Relaxed structures from a DFT study of O on Te's site beside O on Te's site across the layer in free-standing monolayer 2H-MoTe2

They can include metastable forms and reference structures, such as a clean host or a free molecule. Learned potentials proposed many of the starting structures, and made any amorphous part.

A slab (Mo36O2Te70, charge -2, net moment 2 μB), relaxed in r2SCAN+rVV10:
108
Lattice="21.2375 0 0 -10.6187 18.3922 0 0 0 20" pbc="T T F"
Te 7.06 2.047 8.195
Te 10.623 2.039 8.207
Te 14.186 2.041 8.208
Te 17.8 2.064 8.229
Te -1.733 4.969 8.234
Te 5.31 5.109 8.196
Te 8.851 5.101 8.22
Te 12.398 5.1 8.214
Te 15.947 5.094 8.201
Te -3.519 8.134 8.212
Te 0.005 8.11 8.207
Te 3.533 8.157 8.194
Te 7.074 8.18 8.219
Te 10.623 8.176 8.205
Te 14.17 8.169 8.217
Te -5.309 11.24 8.214
Te -1.769 11.22 8.217
Te 1.767 11.218 8.221
Te 5.308 11.246 8.206
Te 8.846 11.251 8.215
Te 12.39 11.252 8.218
Te -7.104 14.342 8.213
Te -3.558 14.317 8.218
Te -0.004 14.304 8.207
Te 3.547 14.312 8.216
Te 7.091 14.329 8.208
Te 10.615 14.327 8.202
Te -5.364 17.407 8.209
Te -1.791 17.379 8.222
Te 1.779 17.373 8.216
Te 5.343 17.389 8.206
Te 8.918 17.446 8.231
Te -8.954 17.472 8.237
Te 3.419 2.105 8.262
Te 1.763 4.975 8.261
O -0.061 2.01 8.827
Mo 3.484 0.029 10.002
Mo 7.04 0.021 10.001
Mo 10.621 0.004 10
Mo 14.184 0.003 10.001
Mo 17.728 0.018 10.002
Mo -0.042 0.337 10.002
Mo -1.501 2.865 10
Mo 1.397 2.851 10
Mo 8.843 3.038 10
Mo 12.402 3.049 10
Mo 5.336 3.096 10
Mo 15.948 3.07 10.001
Mo -0.003 6.07 10
Mo 3.579 6.14 10
Mo 7.075 6.129 10
Mo 10.628 6.138 10
Mo 14.175 6.116 10
Mo 17.706 6.085 10
Mo -5.285 9.185 10
Mo -1.756 9.16 10
Mo 1.769 9.153 10
Mo 5.284 9.205 10
Mo 8.86 9.2 10
Mo 12.388 9.195 10
Mo -7.077 12.287 10.001
Mo -3.541 12.261 10
Mo -0.003 12.261 10
Mo 3.544 12.261 10
Mo 7.071 12.281 10.001
Mo 10.615 12.282 10.001
Mo -1.772 15.324 10.001
Mo 1.765 15.325 10
Mo 5.326 15.347 10.001
Mo 8.863 15.338 10.002
Mo -5.335 15.357 10.001
Mo 12.353 15.354 10.002
O -0.061 2.012 11.176
Te 3.419 2.106 11.74
Te 1.764 4.975 11.738
Te 7.06 2.047 11.806
Te 10.623 2.039 11.794
Te 14.186 2.041 11.793
Te 17.8 2.065 11.773
Te -1.733 4.969 11.766
Te 5.31 5.11 11.804
Te 8.851 5.101 11.78
Te 12.397 5.1 11.786
Te 15.947 5.094 11.8
Te -3.519 8.134 11.788
Te 0.005 8.11 11.792
Te 3.533 8.157 11.805
Te 7.073 8.18 11.78
Te 10.623 8.176 11.796
Te 14.17 8.169 11.784
Te -5.308 11.24 11.787
Te -1.769 11.219 11.783
Te 1.767 11.218 11.778
Te 5.307 11.245 11.794
Te 8.846 11.251 11.786
Te 12.391 11.251 11.784
Te -7.103 14.342 11.79
Te -3.557 14.316 11.784
Te -0.004 14.303 11.794
Te 3.547 14.312 11.785
Te 7.09 14.329 11.794
Te 10.615 14.327 11.802
Te -5.363 17.407 11.794
Te -1.791 17.379 11.779
Te 1.779 17.373 11.785
Te 5.343 17.389 11.796
Te 8.918 17.446 11.773
Te -8.954 17.472 11.767

A slab (Mo36O2Te70, charge -2), relaxed in HSE06:
108
Lattice="21.0747 0 0 -10.5374 18.2512 0 0 0 20" pbc="T T F"
Te 3.454 2.015 8.216
Te 6.999 2.019 8.222
Te 10.524 2.02 8.216
Te 14.049 2.032 8.193
Te 1.707 4.9 8.248
Te 5.244 5.048 8.214
Te 8.766 5.065 8.227
Te 12.283 5.062 8.231
Te 15.782 5.084 8.189
Te -0.011 8.042 8.211
Te -3.517 8.111 8.193
Te 3.487 8.063 8.229
Te 7.011 8.109 8.226
Te 10.53 8.116 8.216
Te 14.051 8.125 8.231
Te -1.751 11.13 8.236
Te 1.76 11.13 8.226
Te -5.269 11.169 8.217
Te 5.27 11.153 8.223
Te 8.777 11.168 8.227
Te 12.29 11.17 8.229
Te -7.031 14.222 8.223
Te -3.507 14.198 8.224
Te 0.012 14.189 8.216
Te 3.536 14.206 8.227
Te 7.055 14.243 8.232
Te 10.544 14.227 8.217
Te -5.276 17.241 8.212
Te -1.755 17.232 8.223
Te 1.78 17.244 8.237
Te -8.8 17.294 8.218
Te 5.325 17.282 8.214
Te 8.903 17.362 8.249
Te 17.674 2.12 8.304
Te -1.78 4.926 8.303
O 0.123 1.956 8.837
Mo 3.515 -0.001 10.005
Mo 10.533 0.002 10.004
Mo 14.092 0.029 10.003
Mo 17.614 0.03 10.002
Mo 0.116 0.298 10.003
Mo -1.32 2.79 10.001
Mo 1.556 2.79 10.002
Mo 5.241 3.035 10.004
Mo 8.762 3.026 10.004
Mo 12.286 3.009 10.002
Mo 15.724 3.103 10
Mo 0 6.025 9.999
Mo 3.488 6.018 10.002
Mo 6.998 6.075 10.004
Mo 10.522 6.095 10.004
Mo 14.045 6.087 10.001
Mo 17.469 6.124 10
Mo -5.245 9.148 10.003
Mo -1.76 9.076 10.001
Mo 1.732 9.088 10.002
Mo 5.249 9.115 10.004
Mo 8.777 9.128 10.005
Mo 12.277 9.132 10.005
Mo -7.02 12.192 10.006
Mo -3.515 12.17 10.005
Mo 0.013 12.165 10.004
Mo 3.521 12.163 10.005
Mo 7.024 12.189 10.006
Mo 10.532 12.195 10.006
Mo -8.788 15.236 10.006
Mo -5.268 15.222 10.006
Mo -1.742 15.202 10.005
Mo 1.765 15.2 10.005
Mo 5.29 15.249 10.004
Mo 8.826 15.264 10.005
Mo -3.523 18.243 10.005
O 0.122 1.957 11.167
Te 17.674 2.121 11.698
Te -1.78 4.927 11.697
Te 3.451 2.018 11.791
Te 6.998 2.02 11.786
Te 10.526 2.022 11.791
Te 14.051 2.034 11.81
Te 1.705 4.902 11.753
Te 5.242 5.049 11.792
Te 8.766 5.065 11.781
Te 12.285 5.062 11.773
Te 15.784 5.083 11.811
Te -0.012 8.039 11.79
Te -3.516 8.108 11.809
Te 3.484 8.062 11.776
Te 7.009 8.108 11.784
Te 10.53 8.115 11.794
Te 14.053 8.123 11.775
Te -1.75 11.127 11.77
Te 1.759 11.127 11.781
Te -5.268 11.166 11.792
Te 5.269 11.152 11.787
Te 8.776 11.168 11.785
Te 12.291 11.168 11.782
Te -7.031 14.222 11.789
Te -3.507 14.197 11.787
Te 0.013 14.188 11.793
Te 3.536 14.206 11.783
Te 7.054 14.244 11.779
Te 10.543 14.228 11.795
Te -5.276 17.242 11.799
Te -1.755 17.232 11.787
Te 1.782 17.246 11.77
Te -8.802 17.296 11.791
Te 5.326 17.284 11.792
Te 8.901 17.365 11.758

A slab (Mo36O2Te70), relaxed in HSE06:
108
Lattice="21.0747 0 0 -10.5374 18.2512 0 0 0 20" pbc="T T F"
Te 3.386 2.048 8.231
Te 6.985 2.033 8.224
Te 10.542 2.03 8.215
Te 14.1 2.033 8.224
Te 17.698 2.048 8.231
Te -1.705 4.942 8.231
Te 1.716 4.942 8.231
Te 5.253 5.055 8.2
Te 8.778 5.065 8.216
Te 12.307 5.064 8.216
Te 15.832 5.055 8.199
Te -3.492 8.066 8.224
Te 0.005 8.064 8.204
Te 3.502 8.066 8.224
Te 7.024 8.103 8.216
Te 10.542 8.109 8.21
Te 14.061 8.103 8.216
Te -5.268 11.148 8.215
Te -1.752 11.134 8.222
Te 1.763 11.134 8.221
Te 5.279 11.148 8.216
Te 8.788 11.159 8.217
Te 12.296 11.159 8.217
Te -7.05 14.228 8.225
Te -3.522 14.2 8.221
Te 0.005 14.192 8.213
Te 3.532 14.2 8.221
Te 7.06 14.227 8.225
Te 10.542 14.217 8.201
Te -1.765 17.243 8.221
Te 1.775 17.244 8.222
Te -8.862 17.336 8.231
Te -5.303 17.257 8.204
Te 5.313 17.256 8.204
Te 8.871 17.336 8.231
O 0.004 2.025 8.845
Mo 3.478 0.02 10
Mo 6.992 0 10
Mo 10.542 0.007 10
Mo 14.093 0 10
Mo 17.607 0.019 10
Mo 0.004 0.34 10.001
Mo -1.454 2.867 10
Mo 1.464 2.868 10
Mo 8.771 3.038 10
Mo 12.314 3.037 9.999
Mo 5.208 3.057 10
Mo 15.876 3.057 10
Mo 0.006 6.036 10
Mo 3.501 6.016 10
Mo 17.584 6.015 10
Mo 7.009 6.069 10
Mo 10.542 6.083 10
Mo 14.076 6.069 10
Mo -5.255 9.111 10
Mo -1.734 9.088 10
Mo 1.745 9.089 10
Mo 5.266 9.11 10
Mo 8.788 9.122 10
Mo 12.297 9.121 10
Mo -7.027 12.178 10
Mo -3.516 12.16 10
Mo 0.005 12.162 10
Mo 3.526 12.16 10
Mo 7.037 12.178 10.001
Mo 10.542 12.188 10.001
Mo -5.285 15.238 10
Mo -1.753 15.208 10
Mo 1.764 15.208 10
Mo 5.295 15.238 10
Mo 8.835 15.254 10.001
Mo 12.25 15.254 10.001
O 0.004 2.026 11.156
Te 3.387 2.048 11.769
Te 6.985 2.033 11.775
Te 10.542 2.03 11.784
Te 14.1 2.033 11.776
Te 17.698 2.048 11.769
Te -1.706 4.942 11.769
Te 1.716 4.942 11.769
Te 5.253 5.055 11.8
Te 8.778 5.064 11.783
Te 12.307 5.064 11.783
Te 15.832 5.055 11.8
Te -3.492 8.065 11.776
Te 0.005 8.063 11.796
Te 3.502 8.066 11.776
Te 7.024 8.103 11.784
Te 10.543 8.108 11.79
Te 14.061 8.103 11.783
Te -5.268 11.148 11.785
Te -1.752 11.134 11.778
Te 1.762 11.134 11.779
Te 5.279 11.148 11.785
Te 8.788 11.159 11.784
Te 12.297 11.159 11.784
Te -7.049 14.228 11.776
Te -3.522 14.2 11.779
Te 0.005 14.193 11.787
Te 3.532 14.2 11.779
Te 7.059 14.227 11.776
Te 10.542 14.217 11.801
Te -1.765 17.244 11.779
Te 1.775 17.244 11.778
Te -8.861 17.336 11.769
Te -5.303 17.257 11.796
Te 5.313 17.257 11.796
Te 8.871 17.336 11.77

A slab (Mo36O2Te70, charge -1, net moment 1 μB), relaxed in HSE06:
108
Lattice="21.0747 0 0 -10.5374 18.2512 0 0 0 20" pbc="T T F"
Te 7.002 2.031 8.214
Te 10.548 2.027 8.215
Te 14.096 2.028 8.224
Te 17.678 2.044 8.224
Te -1.712 4.961 8.224
Te 1.734 4.97 8.247
Te 5.263 5.069 8.203
Te 8.785 5.061 8.219
Te 12.308 5.062 8.219
Te 15.832 5.055 8.206
Te -3.489 8.071 8.224
Te 0.006 8.073 8.207
Te 3.505 8.094 8.207
Te 7.022 8.108 8.223
Te 10.543 8.109 8.215
Te 14.064 8.103 8.219
Te -5.262 11.145 8.215
Te -1.754 11.14 8.22
Te 1.756 11.141 8.223
Te 5.27 11.153 8.215
Te 8.783 11.158 8.223
Te 12.303 11.155 8.219
Te -7.04 14.214 8.214
Te -3.528 14.205 8.225
Te -0.001 14.196 8.213
Te 3.523 14.202 8.223
Te 7.036 14.211 8.208
Te 10.535 14.201 8.203
Te -1.773 17.246 8.225
Te 1.769 17.242 8.22
Te -5.322 17.268 8.209
Te 5.305 17.252 8.207
Te 8.856 17.307 8.246
Te 3.376 2.083 8.26
Te -8.897 17.328 8.259
O -0.053 2.058 8.841
Mo 3.463 0.028 9.999
Mo 6.987 0.006 10
Mo 10.541 0.006 10.001
Mo 17.587 0.022 10
Mo -0.051 0.391 9.999
Mo -1.51 2.899 9.999
Mo 1.391 2.889 9.999
Mo 8.784 3.03 10.001
Mo 12.316 3.033 10.001
Mo 5.262 3.068 10
Mo 15.868 3.051 10
Mo 17.585 6.025 10
Mo -0.007 6.051 9.999
Mo 3.532 6.079 10
Mo 7.024 6.072 10.001
Mo 10.546 6.081 10.001
Mo 14.075 6.069 10.001
Mo -5.25 9.111 10.001
Mo -1.735 9.1 10
Mo 1.751 9.097 10
Mo 5.254 9.123 10
Mo 8.787 9.122 10.001
Mo 12.3 9.119 10.001
Mo -7.013 12.172 10.001
Mo -3.515 12.161 10.001
Mo -0.001 12.168 10
Mo 3.518 12.165 10.001
Mo 7.02 12.182 10.001
Mo 10.547 12.175 10.001
Mo -5.293 15.24 10
Mo -1.756 15.209 10
Mo 1.755 15.21 10.001
Mo 5.291 15.228 10
Mo 8.795 15.196 10
Mo 12.267 15.203 10
Mo 3.545 18.246 10
O -0.053 2.057 11.157
Te 3.376 2.083 11.739
Te -8.897 17.329 11.739
Te 7.001 2.031 11.787
Te 10.548 2.027 11.787
Te 14.097 2.028 11.777
Te 17.679 2.044 11.775
Te -1.712 4.96 11.775
Te 1.733 4.969 11.752
Te 5.262 5.068 11.797
Te 8.784 5.061 11.783
Te 12.309 5.062 11.783
Te 15.832 5.054 11.796
Te -3.489 8.071 11.777
Te 0.006 8.072 11.793
Te 3.505 8.094 11.793
Te 7.022 8.107 11.779
Te 10.542 8.109 11.788
Te 14.064 8.103 11.783
Te -5.262 11.145 11.787
Te -1.754 11.14 11.781
Te 1.756 11.141 11.778
Te 5.27 11.153 11.786
Te 8.783 11.159 11.779
Te 12.303 11.155 11.783
Te -7.04 14.215 11.787
Te -3.528 14.206 11.776
Te -0.001 14.196 11.788
Te 3.524 14.202 11.778
Te 7.037 14.211 11.793
Te 10.535 14.202 11.797
Te -1.773 17.246 11.776
Te 1.769 17.242 11.781
Te -5.323 17.269 11.79
Te 5.306 17.252 11.793
Te 8.856 17.307 11.753

A slab (Mo36O2Te70), relaxed in rev-vdW-DF2:
108
Lattice="21.2289 0 0 -10.6145 18.3848 0 0 0 20" pbc="T T F"
Te 7.033 2.05 8.198
Te 10.615 2.047 8.195
Te 14.197 2.049 8.2
Te 3.406 2.066 8.204
Te 17.821 2.065 8.207
Te -1.724 4.982 8.205
Te 1.724 4.983 8.205
Te 5.286 5.095 8.178
Te 8.838 5.105 8.192
Te 12.392 5.104 8.194
Te 15.943 5.094 8.179
Te -3.523 8.13 8.198
Te 0 8.124 8.182
Te 3.523 8.131 8.199
Te 7.07 8.166 8.195
Te 10.614 8.172 8.191
Te 14.158 8.166 8.193
Te -5.312 11.233 8.194
Te -1.77 11.219 8.198
Te 1.771 11.219 8.199
Te 5.312 11.234 8.198
Te 8.847 11.244 8.197
Te 12.381 11.244 8.195
Te -7.106 14.334 8.199
Te -3.553 14.307 8.198
Te 0.001 14.299 8.194
Te 3.554 14.307 8.202
Te 7.104 14.334 8.204
Te 10.613 14.325 8.183
Te -5.349 17.387 8.181
Te -1.782 17.372 8.197
Te 1.784 17.372 8.2
Te 5.348 17.386 8.187
Te -8.933 17.465 8.206
Te 8.93 17.464 8.209
O -0.001 2.042 8.824
Mo 3.496 0.025 9.997
Mo 7.04 0.003 9.998
Mo 10.614 0.007 10.001
Mo 14.189 0.005 10.002
Mo 17.732 0.025 10.002
Mo 0 0.342 9.999
Mo -1.473 2.893 9.997
Mo 1.473 2.893 9.996
Mo 5.242 3.075 9.996
Mo 8.828 3.064 9.999
Mo 12.401 3.063 10.001
Mo 15.985 3.076 10
Mo 0 6.08 9.997
Mo 3.517 6.068 9.997
Mo 7.057 6.116 9.999
Mo 10.614 6.129 10.001
Mo 14.172 6.117 10
Mo 17.712 6.067 9.998
Mo -5.298 9.178 9.999
Mo -1.755 9.158 9.998
Mo 1.755 9.159 9.999
Mo 5.297 9.178 10.002
Mo 8.846 9.192 10.003
Mo 12.383 9.192 10.002
Mo -7.084 12.272 10.001
Mo -3.545 12.253 9.999
Mo 0 12.252 10.001
Mo 3.544 12.253 10.003
Mo 7.084 12.272 10.005
Mo 10.614 12.279 10.003
Mo -1.773 15.323 10
Mo 1.774 15.323 10.003
Mo 5.329 15.35 10.004
Mo -5.329 15.35 9.999
Mo 8.886 15.37 10.004
Mo 12.341 15.371 10.001
O 0 2.044 11.172
Te 7.031 2.05 11.798
Te 10.614 2.048 11.806
Te 3.406 2.066 11.79
Te 14.197 2.051 11.802
Te 17.823 2.067 11.792
Te -1.723 4.982 11.789
Te 1.724 4.982 11.789
Te 5.284 5.093 11.817
Te 8.836 5.103 11.807
Te 12.392 5.104 11.807
Te 15.945 5.094 11.819
Te -3.522 8.129 11.799
Te 0 8.123 11.814
Te 3.521 8.128 11.8
Te 7.069 8.163 11.808
Te 10.615 8.17 11.813
Te 14.16 8.165 11.807
Te -5.311 11.233 11.805
Te -1.771 11.217 11.801
Te 1.769 11.217 11.804
Te 5.311 11.232 11.809
Te 8.848 11.243 11.811
Te 12.383 11.244 11.809
Te -7.104 14.335 11.8
Te -3.554 14.307 11.801
Te -0.001 14.299 11.809
Te 3.553 14.307 11.806
Te 7.104 14.334 11.805
Te 10.615 14.327 11.822
Te -5.349 17.388 11.814
Te -1.784 17.373 11.802
Te 1.782 17.373 11.804
Te 5.349 17.388 11.819
Te -8.931 17.467 11.791
Te 8.932 17.467 11.794

A slab (Mo36O2Te70, charge -1, net moment 1 μB), relaxed in rev-vdW-DF2:
108
Lattice="21.2289 0 0 -10.6145 18.3848 0 0 0 20" pbc="T T F"
Te 7.041 2.041 8.193
Te 10.612 2.041 8.194
Te 14.181 2.047 8.188
Te 3.434 2.052 8.201
Te 17.815 2.091 8.237
Te -1.751 4.974 8.234
Te 1.725 4.963 8.213
Te 5.285 5.089 8.184
Te 8.836 5.102 8.197
Te 12.386 5.101 8.197
Te 15.925 5.104 8.176
Te -3.53 8.145 8.185
Te -0.004 8.111 8.187
Te 3.521 8.127 8.197
Te 7.068 8.167 8.196
Te 10.614 8.172 8.191
Te 14.158 8.171 8.198
Te -5.308 11.238 8.196
Te -1.764 11.215 8.201
Te 1.775 11.213 8.2
Te 5.313 11.233 8.197
Te 8.846 11.246 8.2
Te 12.383 11.246 8.201
Te -7.094 14.33 8.197
Te -3.543 14.305 8.199
Te 0.01 14.295 8.191
Te 3.562 14.308 8.202
Te 7.108 14.337 8.204
Te 10.618 14.327 8.191
Te -8.907 17.446 8.205
Te -5.336 17.379 8.185
Te -1.775 17.365 8.198
Te 1.791 17.37 8.203
Te 5.358 17.396 8.193
Te 8.947 17.471 8.218
O 0.044 2.016 8.823
Mo 3.513 0.015 10
Mo 7.052 0.001 9.998
Mo 10.617 0.001 10
Mo 14.19 0.015 10.002
Mo 17.743 0.027 10.004
Mo 0.044 0.325 10.002
Mo -1.416 2.861 10.001
Mo 1.51 2.863 9.999
Mo 5.263 3.062 9.997
Mo 8.825 3.053 9.998
Mo 12.395 3.051 10
Mo 15.925 3.094 10.001
Mo 0.002 6.07 9.998
Mo 3.514 6.07 9.997
Mo 7.056 6.119 9.998
Mo 10.612 6.132 10
Mo 14.16 6.123 10
Mo 17.667 6.111 9.999
Mo -5.29 9.188 10
Mo -1.764 9.154 9.998
Mo 1.756 9.153 9.998
Mo 5.292 9.179 10
Mo 8.846 9.191 10.002
Mo 12.379 9.192 10.002
Mo -7.077 12.28 10.002
Mo -3.538 12.254 10
Mo 0.007 12.251 9.999
Mo 3.548 12.251 10.002
Mo 7.081 12.275 10.004
Mo 10.612 12.278 10.004
Mo -5.321 15.341 10
Mo -1.761 15.316 9.999
Mo 1.778 15.317 10.001
Mo -8.866 15.359 10.004
Mo 5.335 15.352 10.004
Mo 8.885 15.37 10.005
O 0.045 2.018 11.179
Te 7.04 2.042 11.803
Te 10.611 2.042 11.804
Te 14.179 2.049 11.815
Te 3.435 2.054 11.796
Te 17.815 2.094 11.767
Te -1.75 4.976 11.764
Te 1.725 4.965 11.783
Te 5.284 5.089 11.811
Te 8.835 5.101 11.801
Te 12.386 5.101 11.803
Te 15.926 5.106 11.824
Te -3.528 8.145 11.812
Te -0.004 8.111 11.809
Te 3.52 8.125 11.8
Te 7.067 8.165 11.804
Te 10.614 8.17 11.812
Te 14.159 8.171 11.803
Te -5.306 11.238 11.805
Te -1.764 11.214 11.797
Te 1.773 11.211 11.8
Te 5.311 11.231 11.807
Te 8.845 11.243 11.808
Te 12.385 11.245 11.805
Te -7.091 14.331 11.807
Te -3.542 14.305 11.801
Te 0.008 14.294 11.809
Te 3.56 14.306 11.803
Te 7.106 14.336 11.806
Te 10.62 14.326 11.819
Te -8.905 17.448 11.799
Te -5.335 17.38 11.814
Te -1.776 17.366 11.8
Te 1.789 17.37 11.799
Te 5.357 17.397 11.814
Te 8.948 17.473 11.79

A slab (Mo36O2Te70, charge -2), relaxed in rev-vdW-DF2:
108
Lattice="21.2289 0 0 -10.6145 18.3848 0 0 0 20" pbc="T T F"
Te 7.052 2.039 8.183
Te 10.615 2.039 8.2
Te 14.179 2.039 8.18
Te 3.438 2.073 8.227
Te 17.796 2.075 8.226
Te -1.744 4.964 8.23
Te 1.748 4.963 8.23
Te 5.299 5.096 8.184
Te 8.841 5.098 8.204
Te 12.39 5.098 8.203
Te 15.933 5.097 8.181
Te -3.523 8.14 8.184
Te 0.002 8.106 8.192
Te 3.527 8.139 8.185
Te 7.069 8.17 8.203
Te 10.616 8.17 8.189
Te 14.163 8.17 8.202
Te -5.307 11.236 8.199
Te -1.766 11.212 8.205
Te 1.77 11.212 8.205
Te 5.31 11.235 8.2
Te 8.845 11.244 8.205
Te 12.387 11.244 8.205
Te -7.093 14.33 8.195
Te -3.549 14.305 8.205
Te 0.001 14.293 8.191
Te 3.553 14.305 8.204
Te 7.097 14.33 8.194
Te 10.617 14.326 8.198
Te -5.345 17.386 8.194
Te -1.782 17.364 8.207
Te 1.785 17.364 8.206
Te 5.349 17.386 8.191
Te -8.922 17.452 8.214
Te 8.929 17.453 8.213
O 0.004 2.01 8.818
Mo 3.502 0.017 10.002
Mo 7.047 0.013 10.003
Mo 14.186 0.014 10
Mo 17.731 0.018 9.999
Mo 0.004 0.323 10.001
Mo -1.452 2.849 9.999
Mo 1.46 2.849 9.999
Mo 8.823 3.041 10.001
Mo 12.409 3.041 10
Mo 5.311 3.073 10.001
Mo 15.919 3.075 9.998
Mo 0.002 6.062 9.997
Mo 3.547 6.107 9.999
Mo 7.064 6.121 10.001
Mo 10.616 6.136 10.001
Mo 14.168 6.121 9.999
Mo 17.683 6.108 9.997
Mo -1.765 9.148 9.999
Mo 1.768 9.148 9.999
Mo -5.279 9.183 10
Mo 5.282 9.182 10.002
Mo 8.855 9.187 10.003
Mo 12.378 9.187 10.002
Mo -7.072 12.284 10.003
Mo -3.539 12.251 10.002
Mo 0.002 12.254 10.001
Mo 3.543 12.252 10.002
Mo 7.076 12.284 10.003
Mo 10.616 12.274 10.004
Mo -5.33 15.341 10.004
Mo -1.763 15.312 10.003
Mo 1.766 15.311 10.002
Mo 5.333 15.341 10.002
Mo -8.857 15.356 10.003
Mo 8.861 15.357 10.003
Mo 0.001 18.382 10.002
O 0.004 2.011 11.181
Te 7.051 2.04 11.82
Te 10.617 2.04 11.802
Te 14.181 2.04 11.818
Te 3.436 2.076 11.775
Te 17.796 2.077 11.771
Te -1.744 4.965 11.764
Te 1.746 4.965 11.766
Te 5.297 5.097 11.817
Te 8.841 5.098 11.799
Te 12.392 5.098 11.797
Te 15.935 5.096 11.814
Te -3.522 8.137 11.813
Te 0.002 8.103 11.804
Te 3.525 8.137 11.815
Te 7.068 8.169 11.801
Te 10.617 8.168 11.816
Te 14.165 8.168 11.799
Te -5.306 11.233 11.805
Te -1.766 11.208 11.796
Te 1.769 11.209 11.797
Te 5.309 11.234 11.805
Te 8.844 11.243 11.802
Te 12.388 11.243 11.802
Te -7.093 14.33 11.813
Te -3.549 14.304 11.801
Te 0.002 14.291 11.813
Te 3.553 14.305 11.801
Te 7.097 14.331 11.811
Te 10.616 14.327 11.81
Te -5.345 17.387 11.812
Te -1.782 17.365 11.799
Te 1.786 17.366 11.797
Te 5.35 17.388 11.81
Te -8.924 17.454 11.791
Te 8.928 17.456 11.789
